First-principles data

[r²SCAN] Sn₂Mg₂La (I4/mmm, No. 139): Bader volume averaged over La sites = 26.8 Å^3, Bader volume averaged over Mg sites = 7.8 Å^3, Bader volume averaged over Sn sites = 45.6 Å^3
[r²SCAN] CaAsF₅ (P2₁/c, No. 14): Bader volume averaged over Ca sites = 12.1 Å^3, Bader volume averaged over As sites = 13.6 Å^3, Bader volume averaged over F sites = 14.9 Å^3
[r²SCAN] Ag2Hg7P8Br6 (C2/m): Bader volume averaged over Ag sites = 20.0 Å^3, Bader volume averaged over Hg sites = 24.9 Å^3, Bader volume averaged over P sites = 19.5 Å^3, Bader volume averaged over Br sites = 33.5 Å^3
[r²SCAN] Au₁₁CuSr (C2/m, No. 12): Bader volume averaged over Sr sites = 17.8 Å^3, Bader volume averaged over Cu sites = 11.6 Å^3, Bader volume averaged over Au sites = 19.6 Å^3